{"compound": "ordered Hf₀.₅Zr₀.₅O₂", "space_group": "No. 7", "system": "Al-for-Hf substitution complexed with the H interstitial, polar orthorhombic phase, Hf and Zr in alternate (001) planes, charge 0, atom: Al with 6 O at 1.87 to 2.03 Å, part of the defect", "method": "PBEsol ΔSCF on r2SCAN geometries", "remark": "such values missed their lab check, which had only other elements", "Al 2p XPS chemical shift vs. Al on the Hf site (q = -1) [eV]": -0.01}
{"compound": "Si dangling bond (backed by two Si and one Ge) with added Cl near the interface of HfO2/SiO2 on Si0.75Ge0.25(001) strained to Si", "system": "0.5 Å into the Si0.75Ge0.25 from interface 1, the upper (001) face of Si0.75Ge0.25 against SiO2", "method": "r2SCAN", "remark": "one site in one model; the site was built around H, so may be tight; a lower structure may be missing; not checked against measurements", "passivation reaction energy relative to Cl₂ molecules, with the Fermi level at Si₀.₇₅Ge₀.₂₅ midgap (negative if exothermic) [eV]": -2.86, "passivation reaction energy (negative if exothermic) from HCl, releasing 1/2 H2 (Fermi level at mid-gap of Si0.75Ge0.25) [eV]": -1.89}
{"compound": "PdSi", "space_group": "No. 62", "system": "Si vacancy", "method": "RPBE + transition-state theory with r2SCAN vibrations", "remark": "the same calculation in r2SCAN missed its lab check on diffusion in compounds", "log10 D_d ∥ a (defect diffusivity in cm²/s, T = 300 °C)": -10.2}
{"compound": "F-covered α-cristobalite SiO₂(101), 4.9 F per nm²", "system": "ligand transfer F* + HI → I* + HF, which hands I to a top Si atom (originally bonded to 3 O and 1 F), 1.63 nm² cell", "method": "r2SCAN+rVV10", "remark": "not checked against measurements", "adsorption energy E_ads prior to reaction, with negative values for exothermic adsorption [eV]": -0.25, "ΔE (separated reactants → separated products) [eV]": 0.75, "reaction energy from the separated reactants to the adsorbed products, before desorption [eV]": 0.51, "ΔE_des of the gaseous product [eV]": 0.24}
{"compound": "gaseous YCp3(OH2)", "method": "PBE0-D3(BJ)", "dipole moment μ [D]": 2.89, "HOMO level [eV]": -5.46, "calculated E_gap (HOMO-LUMO) [eV]": 4.61, "zero-point correction [kJ/mol]": 725.0, "standard entropy S° at 298 K [J/(mol K)]": 555, "strongest IR band position (harmonic) [cm-1]": 406}
{"compound": "N on O's site in amorphous Ga-Zn oxide (Ga:Zn = 1:2)", "system": "at an O site originally bonded to Zn at 1.96 Å, Zn at 1.97 Å, Zn at 1.99 Å, Zn at 2.00 Å, Fermi level at the conduction band minimum, against ½N2 and ½O2", "method": "DD-PBE0", "remark": "a learned potential made the glass; not checked against measurements, and a related check on crystals missed; one site in one model", "defect formation energy, q = +1 [eV]": 7.35, "defect formation energy, q = -1 [eV]": 3.31}
{"compound": "dissociative electron ionisation of an isolated WF₃Cl molecule into WF₃⁺, atomic chlorine and 2 outgoing electrons", "method": "CCSD(T)//ωB97X-D3(BJ)", "remark": "not checked against measurements; a ground state's spin is unsure", "thermochemical threshold at 0 K [eV]": 12.33}
{"compound": "CH₃Br* ⟶ CH₃* + Br* at the Al-terminated (110) facet of γ-phase TiAl", "method": "rev-vdW-DF2", "C–Br distance in the transition state, breaking bond [Å]": 2.49, "absolute value of the transition-state imaginary frequency, frozen slab [cm-1]": 350, "net Bader charge of the adsorbate at the transition state [e]": -0.50, "ZPE difference between transition state and initial state [eV]": -0.07}
{"compound": "ZnGaInO₄", "space_group": "No. 10", "system": "Sn-for-Ga substitution complexed with the H interstitial, with its cations ordered, net spin 1 μB at charge +1 and 0 μB at charge 0, in a metastable form at charge +1", "method": "DD-r2SCAN", "remark": "one charge is never the lowest (negative U); the pair isn't bound at some charges", "generalised configuration coordinate offset ΔQ between the +1 and 0 charge states [amu^½ Å]": 3.82, "largest shift in atomic position between the relaxed +1 and 0 charge states [Å]": 0.73}
{"compound": "dissociation of adsorbed CH₂CHCHC into adsorbed CHCHCHC and H on Ru(101̄1)", "method": "optB88-vdW//rev-vdW-DF2", "remark": "the same calculation in rev-vdW-DF2 missed its lab check", "activation energy (E_a) relative to the adsorbed reactant state [eV]": 0.41}
{"compound": "the gas-phase reaction TiMe4 + H2O → TiMe3(OH) + CH4", "method": "ωB97M-V//PBE0-D3(BJ)", "remark": "not checked against measurements; the barrier from the reactants' complex may be much higher", "ΔH‡ (298 K), one step, relative to separated reactants [kJ/mol]": 12.8, "ΔG‡ (298 K, 1 bar), one step, relative to separated reactants [kJ/mol]": 59, "ΔG‡ (500 K, 1 bar), one step, relative to separated reactants [kJ/mol]": 88, "ΔG‡ (700 K, 1 bar), one step, relative to separated reactants [kJ/mol]": 117}
{"compound": "gas-phase dissociation IrMeCl3⁺ → IrCl3 + CH3⁺", "method": "ωB97M-V//ωB97X-D3(BJ)", "remark": "not checked against measurements", "reaction energy for dissociation at 0 K [eV]": 3.01}
{"compound": "α-Al₂O₃", "space_group": "No. 167", "system": "Cu interstitial, charge +1", "method": "r2SCAN", "remark": "such values missed their lab check, which had only other elements", "average change in aluminum 2p binding energy from its perfect-crystal value for 2 atoms 2.2 Å from the defect center (initial-state approximation) [eV]": 0.64, "average change in aluminum 2p binding energy from its perfect-crystal value for 6 atoms 2.8 Å from the defect center (initial-state approximation) [eV]": 0.51}
{"compound": "reaction Ti(CF₃)Cl₃(g) → TiCl₃(g) + CF₃(g)", "method": "B2GP-PLYP-D3(BJ)//ωB97X-D3(BJ)", "remark": "not checked against measurements", "BDE at 0 K [eV]": 2.09}
{"compound": "Cl interstitial in amorphous In-Ga-Zn-O (In:Ga:Zn = 1:1:4)", "system": "at a site where it rests at charge -1 as a chloride ion, with Cl bonded to Zn at 2.50 Å, Zn at 2.83 Å, In at 2.84 Å, Fermi level at the conduction band minimum, against ½Cl2", "method": "r2SCAN", "remark": "a learned potential made the glass; not checked against measurements; one site in one model", "defect formation energy, q = -1 [eV]": -1.20}
{"compound": "HfSiO₄", "space_group": "No. 141", "system": "Al-for-Si substitution, net spin 1 μB at charge 0 and 0 μB at charge -1", "method": "HISS", "remark": "the same atoms are lower as another defect; the carrier changes its orbital on the way; from an extrapolated curve; such barriers missed their lab check, and real ones can be far lower", "classical activation energy for hole capture at charge -1, from the CC diagram [eV]": 0.01}